Computed values

PET-OMat-S (machine-learned potential) run on As4TlY3Zn in P-43m, #215 finished: formation energy = -0.77 eV per atom
LDA run on Mg4CdCuO6 in P2/m, N substituting for O (site 1 of 4), 4.17% N finished: maximum site-projected spin moment = 0.655 μB
PBE run on Ge2Si in Cmcm, (001) surface, 6.6 Å film, hydrogen-capped finished: CBM depth below vacuum = 3.80 eV
PBEsol run on AlCuNi in P3m1, #156, Pt_Ni defect, substitution level 1/9 finished: DOS within ~0.4 eV of E_F = 0.586 states/eV per atom